- Ru4Rh3 (I4/mmm): PET-OMat-S (machine-learned potential) (remark: without LO-TO splitting) highest Γ-point phonon frequency 227 1/cm
- CoCr$_{2}$Se$_{4}$ (C2/m), +1.5% biaxial strain in the (001) plane: DFT (PBEsol) volume per atom 18 Å3/atom
- CuFe$_{3}$Pt$_{12}$ (P4/mmm): SevenNet-0 (machine-learned potential) (remark: not the ground state) modulus of rigidity (Hill average) 55.12 GPa, Hill-averaged Young's modulus 153.7 GPa, second-order elastic constant C$_{11}$ 284.6 GPa, second-order elastic constant C$_{12}$ 221.2 GPa, second-order elastic constant C$_{13}$ 218.3 GPa, second-order elastic constant C$_{33}$ 285.1 GPa
- C$_{4}$HfTi$_{3}$ (Cmmm), -3% biaxial strain in the (001) plane, other dimensions held: DFT (PBEsol) density of states within about 0.2 eV of the Fermi energy 0.147 states/eV per atom, elastic strain energy 41.55 meV atom⁻¹, direction-averaged in-plane stress σ$_{ip}$ (positive for tension) -22.22 GPa
- Ge$_{5}$Se$_{8}$Sn$_{3}$ (Cm): PET-MAD-S 1.6 (machine-learned potential) (remark: doubtful: it relaxed to a cell whose proportions differ from the given one's by over 8%) formation energy -0.3 eV atom⁻¹
- AlAu$_{6}$La$_{2}$ (P-3m1): hybrid DFT (HSE06) formation energy -0.7 eV atom⁻¹
- OSiTi$_{3}$ (Pm-3m): DFT (PBEsol) Voigt-Reuss-Hill Poisson ratio ν$_{VRH}$ 0.466, polycrystalline longitudinal sound velocity 6.421 km s⁻¹, polycrystalline transverse sound velocity 1.616 km s⁻¹, elastic-constant Debye temperature T$_{D}$ 233.5 K
- H$_{3}$Li$_{3}$O$_{3}$W (R3): vdW-DF volume per atom 11 Å3/atom
- C$_{9}$H$_{5}$F$_{3}$MoO$_{3}$ (P1), at 2 GPa: DFT-LDA (remark: doubtful) hole conductivity effective mass (directional harmonic mean) 7.414 m_0
- Al$_{2}$NaO$_{6}$Ta (R-3): hybrid DFT (HSE06) volume per atom 11 Å3/atom
- Co$_{4}$Ge$_{3}$Ti (I4/mmm): PET-OMat-S (machine-learned potential) second-order elastic constant C$_{44}$ 49.16 GPa, Voigt-Reuss-Hill Poisson ratio ν$_{VRH}$ 0.386, polycrystalline longitudinal sound velocity 5.007 km s⁻¹, polycrystalline transverse sound velocity 2.156 km s⁻¹, elastic-constant Debye temperature T$_{D}$ 313.0 K
- BrHSeSr (P6$_{3}$mc): r²SCANh computed E$_{g}$ 4.3 eV
- Ge$_{5}$In$_{2}$Sn$_{3}$Sr$_{4}$Zn$_{6}$ (Fmm2), +1.5% biaxial strain in the (001) plane: DFT (r2SCAN) volume per atom 24 Å3/atom
- O$_{3}$Sn$_{2}$Te$_{2}$Zn$_{3}$ (P1): hybrid DFT (HSE06) formation energy -0.8 eV atom⁻¹
- C$_{4}$CrMo$_{2}$W (Imm2), Imm2 order with 44% unlike pairs: optB88-vdW density of states within about 0.4 eV of the Fermi energy 0.269 states/eV per atom
- As$_{4}$Ga$_{3}$In$_{3}$P$_{2}$ (P3m1), +1.6% biaxial strain in the (11-20) plane: PET-OMAD-S (machine-learned potential) volume per atom 25 Å3/atom
- In$_{3}$S$_{6}$Sc (R-3): PET-MAD-S 1.6 (machine-learned potential) modulus of rigidity (Hill average) 28.72 GPa, Hill-averaged Young's modulus 77.08 GPa, highest phonon frequency at q = 0 for the cell used in the calculation 356.3 1/cm, ΔE vs. R3 order -13.69 meV atom⁻¹, Voigt-Reuss-Hill Poisson ratio ν$_{VRH}$ 0.342, polycrystalline longitudinal sound velocity 5.218 km s⁻¹
- GeSi3C3Sn (P3m1), -2% uniaxial strain along [0001]: M06-SX computed E$_{g}$ 0.0 eV
- C3I3N3 (R-3c): r²SCAN+D3(BJ) electron band mass 1.19 m_0
- Ge3Si5 (Pmm2): r²SCAN0 computed E$_{g}$ 1.6 eV
- Ge$_{3}$Pb$_{2}$Se$_{5}$ (R-3m): r²SCAN50 computed E$_{g}$ 1.8 eV
- Zr2Pt7 (C2/m): MACE-MPA-0 (machine-learned potential) volume per atom 17 Å3/atom
- HfSnMo2O10 (P-1): DFT (r2SCAN) electron band mass 1.85 m_0
- AgNb$_{2}$ (I4/mmm): AM05 density of states within about 0.2 eV of the Fermi energy 0.711 states/eV per atom, average Fermi velocity 5.178 10⁵ m/s